With r2SCAN+D3(BJ)-ATM, we obtain for Na$_{2}$SnCl$_{5}$F (space group Cm, no. 8) (remark: doubtful: the cell and its end members may not have kept one structure) an alloy formation enthalpy from the P$\bar{3}$1m parent compounds Na$_{2}$SnF$_{6}$ and Na$_{2}$SnCl$_{6}$ of 13.68 meV atom⁻¹.
Calculations on Na$_{2}$SnCl$_{4}$F$_{2}$ (space group C2/m, no. 12) with r2SCAN+D3(BJ)-ATM (remark: doubtful: the cell and its end members may not have kept one structure) yield an alloy formation enthalpy from the P$\bar{3}$1m parent compounds Na$_{2}$SnF$_{6}$ and Na$_{2}$SnCl$_{6}$ of 15.26 meV atom⁻¹.